Simulation summary

## ScZr2 in #63
DFT (r2SCAN) results
Fermi-level DOS projected onto Sc 3d orbitals (per eV per Sc atom): 0.72
Fermi-level DOS projected onto Zr 4d orbitals (per eV per Zr atom): 0.74

## Ti2PdAuAl2 in P-6m2
DFT (r2SCAN) results
Fermi-level DOS projected onto Ti 3d orbitals (per eV per Ti atom): 0.84
Fermi-level DOS projected onto Pd 4d orbitals (per eV per Pd atom): 0.18
Fermi-level DOS projected onto Au 5d orbitals (per eV per Au atom): 0.092
Fermi-level DOS projected onto Al 3p orbitals (per eV per Al atom): 0.23

## EuRh3B2 in P6/mmm
DFT (r2SCAN) results
Fermi-level DOS projected onto Eu 5d orbitals (per eV per Eu atom): 0.16
Fermi-level DOS projected onto Eu 4f orbitals (per eV per Eu atom): 1.19
Fermi-level DOS projected onto Rh 4d orbitals (per eV per Rh atom): 0.26
Fermi-level DOS projected onto B 2p orbitals (per eV per B atom): 0.13

## Ba2Pd8As in Amm2
DFT (r2SCAN) results
Fermi-level DOS projected onto Ba 5d orbitals (per eV per Ba atom): 0.16
Fermi-level DOS projected onto Pd 4d orbitals (per eV per Pd atom): 0.44
Fermi-level DOS projected onto As 4s orbitals (per eV per As atom): 0.022
Fermi-level DOS projected onto As 4p orbitals (per eV per As atom): 0.40

## calcium ferrite-type NaTi2O4
r²SCAN+U results
Fermi-level DOS projected onto Ti 3d orbitals (per eV per Ti atom): 0.46
Fermi-level DOS projected onto O 2p orbitals (per eV per O atom): 0.035

## WRu3 in #221
DFT (r2SCAN) results
Fermi-level DOS projected onto W 5d orbitals (per eV per W atom): 0.40
Fermi-level DOS projected onto Ru 4d orbitals (per eV per Ru atom): 0.89

## Ac2PtZn3 in #25
DFT (r2SCAN) results
Fermi-level DOS projected onto Ac 6d orbitals (per eV per Ac atom): 1.08
Fermi-level DOS projected onto Ac 5f orbitals (per eV per Ac atom): 0.19
Fermi-level DOS projected onto Pt 5d orbitals (per eV per Pt atom): 0.12
Fermi-level DOS projected onto Zn 3d orbitals (per eV per Zn atom): 0.008

## BaMgZnSn2 in I-4m2
DFT (r2SCAN) results
Fermi-level DOS projected onto Ba 5d orbitals (per eV per Ba atom): 0.21
Fermi-level DOS projected onto Zn 3d orbitals (per eV per Zn atom): 0.005
Fermi-level DOS projected onto Sn 5s orbitals (per eV per Sn atom): 0.022
Fermi-level DOS projected onto Sn 5p orbitals (per eV per Sn atom): 0.21

## Mg5In4Bi in #123
DFT (r2SCAN) results
Fermi-level DOS projected onto In 5s orbitals (per eV per In atom): 0.12
Fermi-level DOS projected onto In 5p orbitals (per eV per In atom): 0.45
Fermi-level DOS projected onto Bi 6s orbitals (per eV per Bi atom): 0.021
Fermi-level DOS projected onto Bi 6p orbitals (per eV per Bi atom): 0.71

## MnPdAuIn in #216
DFT (r2SCAN) results
Fermi-level DOS projected onto Mn 3d orbitals (per eV per Mn atom): 0.33
Fermi-level DOS projected onto Pd 4d orbitals (per eV per Pd atom): 0.21
Fermi-level DOS projected onto Au 5d orbitals (per eV per Au atom): 0.079
Fermi-level DOS projected onto In 5s orbitals (per eV per In atom): 0.080
Fermi-level DOS projected onto In 5p orbitals (per eV per In atom): 0.45

## Ba2Zn3Al4Si in #115
DFT (r2SCAN) results
Fermi-level DOS projected onto Ba 5d orbitals (per eV per Ba atom): 0.44
Fermi-level DOS projected onto Zn 3d orbitals (per eV per Zn atom): 0.010
Fermi-level DOS projected onto Al 3p orbitals (per eV per Al atom): 0.37
Fermi-level DOS projected onto Si 3p orbitals (per eV per Si atom): 0.15

## Au2InGa in P21/m
DFT (r2SCAN) results
Fermi-level DOS projected onto Au 5d orbitals (per eV per Au atom): 0.064
Fermi-level DOS projected onto In 5s orbitals (per eV per In atom): 0.095
Fermi-level DOS projected onto In 5p orbitals (per eV per In atom): 0.32
Fermi-level DOS projected onto Ga 4s orbitals (per eV per Ga atom): 0.090
Fermi-level DOS projected onto Ga 4p orbitals (per eV per Ga atom): 0.30